When Fe₄ScB₂ (Cmmm) is calculated with r2SCAN meta-GGA, the absorption cross section per unit volume of a small sphere in water from 400 to 700 nm is 15 μm²/μm³ and the absorption cross section per unit volume of a small sphere in water from 700 to 1350 nm is 4.8 μm²/μm³.
We ran r2SCAN meta-GGA on Li2InRhO4 (P2/m) and found that its electric field gradient (EFG) V_zz at indium nuclei is 3.97 ×10²¹ V/m², its quadrupole asymmetry parameter for indium is 0.09, its In quadrupolar coupling magnitude is 74.0 MHz, its highest In NQR frequency is 12.3 MHz, its electric field gradient (EFG) V_zz at rhodium nuclei is -2.64 ×10²¹ V/m² and its quadrupole asymmetry parameter for rhodium is 0.05.
When Pd₂CaBa₂ (Immm) is calculated with r2SCAN meta-GGA (remark: elastically unstable), the second-order elastic constant C44 is -1.4 GPa, the second-order elastic constant C55 is 18.4 GPa and the second-order elastic constant C66 is 14.7 GPa.
We ran r2SCAN meta-GGA on PdTlLiF₆ (P4₂nm) and found that its ΔE to next VB (same spin) is 0.00 eV.
We ran r2SCAN meta-GGA on SrPtAuAl5 (Imm2) and found that its V/N is 19.2 Å^3/atom.
We ran r²SCAN+U on NiAg₂O₃ (P3̄m1) and found that its shear modulus is 24.3 GPa, its Young's modulus (Y) is 69.3 GPa, its Poisson ratio (ν) is 0.43, its theoretical density is 7.96 g/cm³, its bulk modulus is 159 GPa and its elastic anisotropy (universal index) is 3.8.
When VLiI₄ (P1̄) is calculated with r²SCAN+U+rVV10 shifted to the HSE06 gap, the refractive index n for 589 nm light polarised at 48° to the c axis is 2.01, the principal refractive index at 589 nm (39° from a) is 2.08 and the 589 nm refractive index along an indicatrix axis inclined at 42° to b is 2.27.
When PdCo₄Ta (F4̄3m) is calculated with r2SCAN meta-GGA, the Co–Co nearest-neighbor distance is 2.35 Å, the nearest-neighbour bond length d(Ta–Co) is 2.77 Å and the nearest-neighbour bond length d(Co–Pd) is 2.78 Å.